CoO (cobalt monoxide), (001) film, thickness ≈ 12 Å, Mn substituted for the outermost Co
functional: rVV10+U
computed band gap: 0.0 eV

Ta5V (P2/m)
functional: r2SCAN
lattice constant a: 2.838 Å
lattice constant b: 4.608 Å
lattice constant c: 7.978 Å
density: 15.21 g/cm³
mean distance to the nearest neighbour: 2.779 Å
mean distance from V to its 8 nearest neighbours: 2.788 Å